Q: What does DFT-r2SCAN give for a (011)-oriented AlCo4Fe2Ge surface (Amm2)?
A: The surface formation energy is 2.15 J/m2.

Task: estimate the DFT-r2SCAN result for Al4Be5KB11O28 (P2).
Answer: E_f -2.85 eV atom⁻¹

Task: estimate the r²SCAN+U result for Ti2Li2K3F11 (C2/m).
Answer: mass density 3.15 g/cm^3 and E_compound − E_competing phases 11 meV/atom

Task: estimate the LAK result for RuCrO4 (I41md).
Answer: mass density 5.70 g/cm^3 and DOS at the Fermi level 0.06 per eV per atom

Task: estimate the r²SCAN+rVV10 result for monoclinic InSe (C2/m).
Answer: G 18 GPa and E-modulus 46 GPa

Task: estimate the r²SCAN+U+rVV10 result for CoCu2SbO5 (C2/m).
Answer: volume 12.1 A^3/atom

Experiment gives NbO2 (I41/a) a band gap of 0.88 eV.
Task: estimate the DFT-r2SCAN result for NbO2 (Pbca).
Answer: theoretical band gap 0.00 eV

Q: What does DFT-r2SCAN give for Sr4S3 (Pm-3m)?
A: The magnetic moment per atom is 0.00 μB/atom.

Task: estimate the r²SCAN+U result for Ti2Ca3O6 (C2/m).
Answer: E_f -3.13 eV atom⁻¹

Q: What does r²SCAN+rVV10 give for Fe2Mn2Cd3Li5Rb7Se14 (F222)?
A: The E_f is -1.15 eV atom⁻¹.

Q: What does r²SCAN+rVV10 give for SnHfCuO5 (Cmc21)?
A: The maximum local magnetic moment is 0.65 μ_B, the net magnetization is 0.00 T and the energy gain of the FM state over the most stable alternative spin configuration is -13 meV per magnetic atom.

Task: estimate the DFT-r2SCAN result for SrBa2Ge2 (Pm).
Answer: volume 35.1 A^3/atom

Q: What does DFT-r2SCAN give for KNaTiF6 (Pna21)?
A: The magnetic moment per atom is 0.00 μB/atom.

Task: estimate the DFT-r2SCAN result for BC6N (Cc) (NSP calculation).
Answer: E_f -0.30 eV atom⁻¹

Q: What does DFT-r2SCAN give for Mo2MgCuN3 (Pm)?
A: The E_f is -0.72 eV atom⁻¹.

Task: estimate the DFT-r2SCAN result for Pd3Mg (P63/mmc).
Answer: mass density 9.35 g/cm^3, E_compound − E_competing phases 21 meV/atom, E_coh per atom 3.95 eV atom⁻¹ and DOS at the Fermi level 1.17 per eV per atom

Q: What does DFT-r2SCAN give for CaNaP (P4/nmm)?
A: The E_f is -0.96 eV atom⁻¹.

Q: What does r²SCAN+U+rVV10 give for CoSbO6P (P21/c)?
A: The volume is 11.1 A^3/atom.

Task: estimate the DFT-r2SCAN result for a (210)-oriented FeVP surface (Pnma).
Answer: surface formation energy 2.07 J/m2

Task: estimate the r²SCAN+U result for AgCeCl6 (P21/c).
Answer: mass density 3.37 g/cm^3 and E_compound − E_competing phases 68 meV/atom

Task: estimate the r²SCAN+rVV10 result for Cu4WSe5 (P2/c) (remark: the magnetic order is undecided).
Answer: maximum local magnetic moment 0.15 μ_B, net magnetization 0.01 T, abs((N_↑ − N_↓)/(N_↑ + N_↓)) at EF 29 % and energy gain of the FM state over the most stable alternative spin configuration 2 meV per magnetic atom

Q: What does r²SCAN+rVV10 give for Bi2Nd3Na5O10 (P-1)?
A: The fully quasi-harmonic mean linear thermal expansivity at T = 300 K computed with r2SCAN is 8.6 ppm/K and the absolute ratio of negative- to positive-Grüneisen mode contributions to thermal expansion at 300 K, calculated with r²SCAN is 9 %.

Q: What does r²SCAN+DMFT on the frontier bands at 600 K, paramagnetic give for Ti3MgO6 (Ia-3) (bands: r2scan, kelvin: 600)?
A: The PM-phase bandgap Eg with the frontier bands treated in DMFT is 0.0 eV and the long-lived local moment along one axis from paramagnetic DMFT on the frontier bands is 0.4 μ_B.

Task: estimate the r²SCAN+rVV10 result for Be2C (Fm-3m).
Answer: magnetic moment per atom 0.00 μB/atom

Task: estimate the DFT-r2SCAN result for GaBN2 (P21).
Answer: volume 9.8 A^3/atom

Task: estimate the DFT-r2SCAN result for GaMo3C2 (P-6m2).
Answer: mass density 8.73 g/cm^3, E_compound − E_competing phases 76 meV/atom, E_coh per atom 5.92 eV atom⁻¹ and DOS at the Fermi level 0.46 per eV per atom

Q: What does DFT-HSE06 give for Ru2LaBa3O9 (P63/mmc)?
A: The theoretical direct gap Eg^dir is 1.78 eV.

Task: estimate the G0W0 from r²SCAN, with spin-orbit coupling where it matters, averaged at 300 K result for Mg2PbO4 (Pmma) (start: r²SCAN, carriers: holes).
Answer: direction-averaged hole mass from G0W0 4.30 mₑ

Task: estimate the DFT-r2SCAN result for SnAlCoFe7 (R3m).
Answer: volume 12.6 A^3/atom

Q: What does DD-r²SCANH with spin-orbit coupling give for Hf3In4O12 (R3)?
A: The smallest vertical gap relative to the band gap Eg, both from DD-r2SCANH is 0.10 eV.

Task: estimate the DFT-r2SCAN result for Mg4Mn3Ga3Ge2 (P-6m2).
Answer: volume 17.5 A^3/atom

Task: estimate the DFT-HSE06 result for CuYSe2 (P3m1).
Answer: theoretical band gap 1.96 eV